Calculations on wurtzite AlAs (P63mc) with WC yield a shear modulus (Hill average) of 37.97 GPa, a Young's modulus (Hill average) of 97.00 GPa, an elastic constant C11 of 128.6 GPa, an elastic constant C12 of 50.88 GPa and an elastic constant C13 of 36.82 GPa. Measurements on AlAs (F-43m) find a shear modulus of 44 GPa and a Young's modulus of 116 GPa. Calculations on rhombohedral H$_2$TaNbO$_6$ (R3, #146) with DFT (PBEsol) yield an electron effective mass of 0.69 electron masses. With DFT (PBEsol), we obtain for RhNi3CuAl5 (P4mm) a density of states within about 0.2 eV of the Fermi level of 0.358 states/eV per atom. Calculations on tetragonal Mg$_4$CI$_4$ (I4/mmm, #139) with SevenNet-l3i5 (machine-learned potential) (remark: doubtful: it relaxed to a cell whose proportions differ from the given one's by over 8%) yield an elastic constant C11 of -411.1 GPa, an elastic constant C12 of 510.8 GPa, an elastic constant C13 of 35.61 GPa, an elastic constant C33 of 70.87 GPa and an elastic constant C44 of -70.64 GPa. With DFT-LDA, we obtain for TaV3O8 (Pmmm) (on the lattice of TaNb3O8) a magnetic moment of 0.32 μB per atom. Calculations on In4Se3S (Cm) with r²SCAN+D3(BJ) yield a calculated band gap of 0.80 eV. With PET-OMat-S (machine-learned potential), we obtain for monoclinic HfVSi$_8$C$_{10}$ (Cm, #8) a lowest optical phonon at the zone centre (negative if imaginary) of 118.4 cm⁻¹. With SevenNet-l3i5 (machine-learned potential), we obtain for tetragonal LuCoGa$_5$ (P4/mmm, #123) (-3% uniaxial strain along [001]) a volume of 16.9 Å³ per atom.